Simulation summary

With r²SCAN, we obtain for Vac(La)⁰ (15-fold site) in Co₂La₄Mg₃ [P2/m, no. 10] (36-site supercell) a DOS within ~0.4 eV of EF of 0.842 states/eV per atom.

Calculations on Rh₅Y₂P₂ [P4/mmm, no. 123] with MVS yield a DOS within ~0.4 eV of EF of 0.482 states/eV per atom.

With GGA-PBEsol, we obtain for Ga(Ti)⁰ (6-fold site) in GaTi₅Sb₂ [I4/mcm, no. 140] (32-site supercell) a DOS within ~0.4 eV of EF of 0.876 states/eV per atom.

Calculations on W(Ti) (site 1 of 2) in MoTi₄C₅ [R3̄m, no. 166] (substituted fraction x = 1/16) with OFR2 yield a DOS within ~0.4 eV of EF of 0.298 states/eV per atom.

With r²SCAN, we obtain for shandite-type Sn₂Co₃Se₂ a DOS within ~0.4 eV of EF of 0.401 states/eV per atom, a spin polarization near the Fermi level of -36.81 % and a largest on-site spin moment of 1.439 μB.

With r²SCAN, we obtain for C substituting for B in HfCo2B2 [I4/mmm] (1 in 10) a DOS within ~0.4 eV of EF of 0.384 states/eV per atom.

Calculations on Li substituting for Si in Ru2Si [Pnma] (1 in 8) with TASK yield a DOS within ~0.4 eV of EF of 0.799 states/eV per atom.

With r2SCAN+SOC, we obtain for the (112̄0) facet of HfPo [P6₃/mmc, no. 194] (slab thickness = 7.4 Å) a DOS within ~0.4 eV of EF of 0.518 states/eV per atom.